formula & space group & case & functional & remark & result \\
\hline
VSnS$_2$Se$_2$ & Pm, no. 6 & Bi at the Sn position (next to 1 S and 5 Se), 12.5% Bi doping & DFT (LDA) & doubtful: the cells may differ in a second way, such as a distortion that only some of them made, so their differences needn't come from the stated change & density of states within about 0.4 eV of the Fermi level 0.515 states/eV per atom; spin polarisation near the Fermi level 27.20 %; net spin moment of the cell 4.627 μB; largest spin moment on one atom 1.139 μB \\
NbWSSe3 & Pmn21 & sheet, 2 layers & optB88-vdW & doubtful & work function 5.8 eV \\
La5CS4 & I4/m & - & r2SCAN+SOC & - & density of states within about 0.2 eV of the Fermi level 0.426 states/eV per atom \\
CuZnBi & F$\bar{4}$3m, no. 216 & (110)-oriented surface, 4.4 Å slab & DFT-r2SCAN & - & surface energy 0.3 J/m² \\